Task: estimate the HSE06 ΔSCF on r2SCAN+rVV10 geometries result for an O atom (bonded to H and C, and to Hf of the surface; donating an H bond to O) of intact adsorbed EtOH on monoclinic HfO₂(001) hydroxylated to 7.6 bridged OH groups/nm² (coverage = 0.95/nm2) (remark: not checked against measurements).
Answer: core-level O 1s binding-energy shift relative to O bonded to H and C in gaseous EtOH -0.21 eV

Task: estimate the LAK ΔSCF on r2SCAN geometries result for an O atom (neighbours Zn at 1.92 Å (which has 5 O), Zn at 1.94 Å (4 O), Ga at 1.95 Å (4 O), Zn at 2.02 Å (4 O); 3.64 Å from the defect) at interstitial H (charge -1; as H on metal; nearest metals Zn at 1.6 Å, Ga at 1.7 Å, Ga at 3.1 Å, Zn at 3.2 Å and Zn at 3.4 Å) in a-GaZnO (Ga:Zn = 1:5) (remark: not checked against measurements; a learned potential made the glass; usually not the lowest form at this charge; without the cell's charged background, about 0.2 eV higher per unit of positive charge).
Answer: O 1s BE shift vs. mean O BE of the defect-free film -0.06 eV

Task: estimate the LAK ΔSCF on r2SCAN geometries result for an O atom (of a hydroxyl; neighbours Ga at 1.88 Å (which has 4 O), In at 2.10 Å (6 O); H at 0.974 Å; 0.97 Å from the defect) at interstitial H (charge -1; as a hydroxyl; nearest metals Ga at 2.5 Å, Ga at 2.6 Å, In at 2.8 Å, Ga at 2.8 Å and Ga at 3.6 Å) in amorphous In-Ga-Zn oxide (In:Ga:Zn = 1:4:1) (remark: a learned potential made the glass; metals trap two of the electrons, and in HSE06 such forms are almost never as stable as charge +1; without the cell's charged background, about 0.2 eV higher per unit of positive charge).
Answer: O 1s BE shift vs. mean O BE of the defect-free film 1.13 eV

Q: What does PBEsol ΔSCF on r2SCAN geometries give for a tantalum dopant on a hafnium site adjacent to a hydrogen interstitial (Ta_Hf–Hᵢ) in ordered Hf₀.₅Zr₀.₅O₂ [#7] (polar orthorhombic phase, Hf and Zr in alternate (001) planes, charge -2, atom: O with 2 Zr at 2.16 to 2.29 Å, 1 Hf at 2.23 Å and 1 Ta at 2.27 Å, 2.3 Å from the defect) (remark: such values missed their lab check)?
A: The O 1s core-level shift relative to the same site in the perfect crystal is -0.54 eV and the O 1s core-level shift with respect to the site-averaged pristine bulk value is -0.31 eV.

Task: estimate the HSE06 ΔSCF on r2SCAN geometries result for an O atom (neighbours Zn at 1.91 Å (which has 4 O), Zn at 1.94 Å (4 O), Zn at 1.96 Å (4 O), Ga at 2.05 Å (4 O)) in a-GaZnO (Ga:Zn = 1:2) (pristine, quenched model 7) (remark: not checked against measurements; a learned potential made the glass).
Answer: O 1s BE shift vs. mean O BE of the defect-free film 0.31 eV

Q: What does r2SCAN ΔSCF on HSE06 geometries give for an O atom (bonded to 3 Al at 1.77 to 1.83 Å; 4.0 Å from the defect's centre; 3.0 Å into the amorphous Al2O3 from the interface) at an O vacancy (charge +2; 2.6 Å into the amorphous Al2O3 from the interface) in a stack of a-Al₂O₃/β-Ga₂O₃(2̄01) (remark: atoms' shifts narrowly missed their lab check; one small model of the interface; the glass has partly ordered; includes a wider rearrangement of the stack; includes this model's interface dipole)?
A: The core-level O 1s binding-energy shift relative to the mean line inside the β-Ga₂O₃ without the defect is 1.57 eV.

Q: What does r2SCAN ΔSCF give for an O atom (neighbours Ga at 1.93 Å (which has 4 O), Zn at 1.97 Å (3 O), Zn at 1.99 Å (4 O), Zn at 2.05 Å (4 O); 2.57 Å from the defect) at an O vacancy holding one H (charge +1; as H on metal; the missing O was bonded to 2 In and 2 Zn; nearest metals Zn at 1.7 Å, In at 2.2 Å, In at 2.5 Å, Zn at 2.7 Å and Ga at 3.2 Å) in amorphous indium gallium zinc oxide with an atomic ratio of In:Ga:Zn = 1:1:2 (remark: not checked against measurements; a learned potential made the glass; without the cell's charged background, about 0.2 eV higher per unit of positive charge)?
A: The O 1s BE shift vs. mean O BE of the defect-free film is 0.97 eV.

Task: estimate the PBEsol ΔSCF on r2SCAN+rVV10 geometries result for an O atom (in CO; bonded to C; O-C 1.21 Å) of the adsorbed product of the step Co(C5H5)(CO)* → Co(C5H5)* + CO* (earlier: CoCp(CO)2 dissociates at its bond to CO) on clean Al(111) surface (coverage = 0.91/nm2) (remark: not checked against measurements; the product may have lower forms).
Answer: ΔE_B(O 1s) + Φ(adsorbate-free surface), relative to gaseous (C5H5)Co(CO)2, O bonded to C -4.63 eV

Task: estimate the r2SCAN ΔSCF on r2SCAN+rVV10 geometries result for an O atom (bonded to C, and to Al of the surface; O-C 1.17 Å, O-surface Al 2.05 Å; one of 2 alike) of intact adsorbed dicobalt hexacarbonyl tert-butylacetylene on bare α-Al2O3(0001) (coverage 0.73 per nm²) (remark: not checked against measurements; a bond of the surface opens; less sure, as electrons probably drifted into a level that the hole pulls down).
Answer: core-level O 1s binding-energy shift (relative to O bonded to C in gaseous CCTBA) 0.22 eV and final-state (screening) part of the O 1s shift (relative to O bonded to C in gaseous CCTBA) -1.01 eV

Q: What does PBEsol ΔSCF on r2SCAN+rVV10 geometries give for an O atom (in C5H7O2; bonded to C, and to Zr of the surface) of reacted acetylacetone (enol) (split into C5H7O2 (on Zr) and H (on O)) on monoclinic ZrO₂(001) hydroxylated to 7.5 bridged OH groups/nm² (coverage = 0.93/nm2) (remark: not checked against measurements; other products may be lower)?
A: The O 1s binding energy shift relative to O bonded to C in gas-phase acetylacetone is -1.01 eV.

Task: estimate the HSE06 ΔSCF result for an O atom (bonded to 2 Si at 1.59 to 1.60 Å with an angle of 155°; 2.5 Å from the defect's centre; 2.1 Å into the amorphous SiO2 from the interface) at interstitial H (charge -1; 4.1 Å into the amorphous SiO2 from the interface) in a stack of monoclinic HfO₂(001) film on an amorphous SiO₂ substrate (remark: atoms' shifts narrowly missed their lab check; one small model of the interface).
Answer: O 1s core-level shift (CLS) referenced to the same atom in the defect-free cell -0.55 eV

Task: estimate the LAK ΔSCF on r2SCAN geometries result for an O atom (of a hydroxyl; neighbours In at 2.15 Å (which has 6 O), In at 2.20 Å (6 O), In at 2.29 Å (6 O); H at 0.978 Å; 0.98 Å from the defect) at interstitial H (charge -1; as a hydroxyl; nearest metals In at 2.6 Å, In at 2.7 Å, In at 2.7 Å, In at 2.7 Å and In at 2.9 Å) in In₂O₃ in the amorphous state (remark: a learned potential made the glass; it may ionize in a larger cell; metals trap two of the electrons, and in HSE06 such forms are almost never as stable as charge +1; without the cell's charged background, about 0.2 eV higher per unit of positive charge).
Answer: O 1s BE shift vs. mean O BE of the defect-free film 2.01 eV

Task: estimate the PBEsol ΔSCF on HSE06 geometries result for an O atom (bonded to 2 Ga at 1.81 to 1.88 Å and 1 Zn at 1.93 Å; 3.2 Å from the defect's centre; 5.6 Å into the amorphous InGa3Zn2O8 from the other interface) at an O vacancy with added N (charge -1; 6.2 Å into the amorphous InGa3Zn2O8 from the interface) in a stack of amorphous HfO₂ on an amorphous InGa₃Zn₂O₈ substrate (remark: atoms' shifts narrowly missed their lab check; one small model of the interface; includes a wider rearrangement of the stack).
Answer: O 1s core-level shift with respect to the mean binding energy in the interior of a-InGa₃Zn₂O₈ without the defect -0.32 eV, initial-state O 1s CLS vs. the mean line of the defect-free a-InGa₃Zn₂O₈ interior -0.49 eV and final-state relaxation component of the oxygen 1s photoemission shift from the average line inside the amorphous InGa₃Zn₂O₈ before the defect is introduced 0.17 eV

Task: estimate the PBEsol ΔSCF on r2SCAN geometries result for N on O's site next to Si on Y's site in cubic Y2O3 [Ia-3] (charge 0, on the Y site with 6 O at 2.25 to 2.33 Å, atom: O with 1 Si at 1.73 Å and 3 Y at 2.43 to 2.47 Å, 1.7 Å from the defect) (remark: such values missed their lab check).
Answer: O 1s core-level shift relative to the perfect crystal 0.80 eV

Task: estimate the LAK ΔSCF on r2SCAN geometries result for an O atom (neighbours Ga at 1.88 Å (which has 3 O), In at 2.05 Å (5 O), In at 2.18 Å (6 O); 2.96 Å from the defect) at an O vacancy (charge 0; the missing O was bonded to 1 In, 1 Ga and 1 Zn; nearest metals Ga at 1.4 Å, Zn at 1.6 Å, In at 2.1 Å, Zn at 3.3 Å and Zn at 3.4 Å) in amorphous indium gallium zinc oxide with an atomic ratio of In:Ga:Zn = 5:1:3 (remark: not checked against measurements; a learned potential made the glass).
Answer: O 1s BE shift vs. mean O BE of the defect-free film -0.28 eV

Q: What does HSE06 ΔSCF on r2SCAN+rVV10 geometries give for an O atom (in C3H11AlNO3; bonded to O and Al; accepting an H bond from O) of the adsorbed product of the step O-AlH2(NMe3)* + O3 → O-AlH(NMe3)(OOOH)* (earlier: AlH3(NMe3) binds at O-H and loses H as H2) on α-cristobalite SiO₂(101) surface with 4.9 single silanol groups per nm² (coverage = 0.61/nm2) (remark: not checked against measurements; the product may have lower forms; less sure, as electrons probably drifted into a level that the hole pulls down)?
A: The O 1s core-electron binding energy shift (ΔCEBE) relative to O bound to O in an isolated O₃ molecule is -2.74 eV.

Task: estimate the HSE06 ΔSCF on r2SCAN geometries result for an O atom (neighbours Zn at 2.02 Å (which has 5 O), In at 2.11 Å (5 O), In at 2.19 Å (5 O), In at 2.21 Å (5 O); 2.55 Å from the defect) at an O vacancy holding two H (charge 0; as two H on metals; the missing O was bonded to 4 In; nearest metals In at 2.1 Å, In at 2.2 Å, In at 2.5 Å, In at 2.5 Å and Ga at 3.6 Å) in amorphous indium gallium zinc oxide with an atomic ratio of In:Ga:Zn = 3:1:2 (remark: not checked against measurements; a learned potential made the glass).
Answer: O 1s BE shift vs. mean O BE of the defect-free film 0.16 eV

Task: estimate the LAK ΔSCF on r2SCAN geometries result for an O atom (of a hydroxyl; neighbours Ga at 1.92 Å (which has 4 O), In at 2.17 Å (6 O), In at 2.46 Å (6 O); H at 0.998 Å; 1.0 Å from the defect) at interstitial H (charge +1; as a hydroxyl; nearest metals Ga at 2.5 Å, In at 2.6 Å, Ga at 2.6 Å, In at 2.7 Å and In at 2.8 Å) in amorphous In-Ga-Zn oxide (In:Ga:Zn = 3:2:1) (remark: a learned potential made the glass; without the cell's charged background, about 0.2 eV higher per unit of positive charge).
Answer: O 1s BE shift vs. mean O BE of the defect-free film 1.57 eV

Task: estimate the r2SCAN ΔSCF result for an O atom (neighbours Ga at 1.87 Å (which has 5 O), Ga at 1.89 Å (6 O), Ga at 1.99 Å (4 O); 3.58 Å from the defect) at interstitial H (charge -1; as H on metal; nearest metals Ga at 1.6 Å, Zn at 2.0 Å, Ga at 3.1 Å, Zn at 3.1 Å and Zn at 3.2 Å) in a-GaZnO (Ga:Zn = 5:1) (remark: not checked against measurements; a learned potential made the glass; usually not the lowest form at this charge; includes a lasting rearrangement of the glass; without the cell's charged background, about 0.2 eV higher per unit of positive charge).
Answer: O 1s BE shift vs. mean O BE of the defect-free film -0.70 eV

Q: What does PBEsol ΔSCF on HSE06 geometries give for an O atom (bonded to 3 Al at 1.78 to 1.83 Å; 2.6 Å from the defect's centre; 2.3 Å into the amorphous Al2O3 from the interface) at an O vacancy (charge 0; at the interface) in a stack of orthorhombic Hf₀.₅Zr₀.₅O₂(100) film on an amorphous Al₂O₃ substrate (remark: atoms' shifts narrowly missed their lab check; one small model of the interface; the alloy is an ordered stand-in; includes this model's interface dipole)?
A: The O 1s core-level binding-energy shift relative to the mean line inside the defect-free orthorhombic Hf₀.₅Zr₀.₅O₂ is 0.51 eV, the ground-state part of the O 1s core-level binding-energy shift vs. the average line in pristine orthorhombic Hf₀.₅Zr₀.₅O₂ is -0.28 eV and the final-state contribution to the O 1s core-level shift relative to the average line inside defect-free orthorhombic Hf₀.₅Zr₀.₅O₂ is 0.79 eV.

Q: What does HSE06 ΔSCF give for an O atom (bonded to 2 Si at 1.61 to 1.69 Å with an angle of 116°; 3.0 Å from the defect's centre; 0.4 Å into the amorphous SiO2 from the interface) at a Ge dangling bond (backed by two Si and one Ge) (charge -1; 1.0 Å into the Si0.75Ge0.25 from the interface) in a stack of SiO2 on relaxed Si0.75Ge0.25(001) (remark: atoms' shifts narrowly missed their lab check; one small model of the interface; the alloy is an ordered stand-in)?
A: The O 1s core-level shift (CLS) referenced to the same atom in the defect-free cell is -0.61 eV.

Q: What does PBEsol ΔSCF on HSE06 geometries give for an added O atom (bonded to 2 Si at 1.59 to 1.65 Å with an angle of 120°; 0.5 Å into the Si from the interface) at interstitial O (charge 0; 0.5 Å into the Si from the interface) in a stack of Si4O5N2 on Si(001) (remark: atoms' shifts narrowly missed their lab check; one small model of the interface; includes this model's interface dipole)?
A: The O 1s core-level shift with respect to the mean binding energy in the interior of a-Si₄O₅N₂ without the defect is -0.82 eV, the initial-state O 1s CLS vs. the mean line of the defect-free a-Si₄O₅N₂ interior is -0.16 eV and the final-state relaxation component of the oxygen 1s photoemission shift from the average line inside the amorphous Si₄O₅N₂ before the defect is introduced is -0.66 eV.

Task: estimate the LAK ΔSCF on r2SCAN geometries result for an O atom (neighbours Ga at 1.82 Å (which has 4 O), Zn at 1.89 Å (3 O), Ga at 1.91 Å (4 O); 2.81 Å from the defect) at an O vacancy (charge 0; the missing O was bonded to 2 Ga and 1 Zn; nearest metals Zn at 1.4 Å, Ga at 1.7 Å, Ga at 3.0 Å, Ga at 3.1 Å and Ga at 3.4 Å) in amorphous Ga-Zn oxide (Ga:Zn = 1:1) (remark: not checked against measurements; a learned potential made the glass).
Answer: O 1s BE shift vs. mean O BE of the defect-free film 0.49 eV

Task: estimate the PBEsol ΔSCF on HSE06 geometries result for an O atom (bonded to 1 Si at 1.67 Å, 1 Zn at 1.89 Å and 1 In at 2.08 Å; 2.6 Å from the defect's centre; 0.5 Å into the amorphous SiO2 from the interface) at an O vacancy with added 2 F (charge 0; 1.8 Å into the amorphous SiO2 from the interface) in a stack of a-SiO₂/a-InGaZnO₄ stack (model 2) (remark: atoms' shifts narrowly missed their lab check; one small model of the interface; includes this model's interface dipole).
Answer: O 1s core-level shift with respect to the mean binding energy in the interior of a-InGaZnO₄ without the defect 0.52 eV, initial-state O 1s CLS vs. the mean line of the defect-free a-InGaZnO₄ interior -0.26 eV and final-state relaxation component of the oxygen 1s photoemission shift from the average line inside the amorphous InGaZnO₄ before the defect is introduced 0.78 eV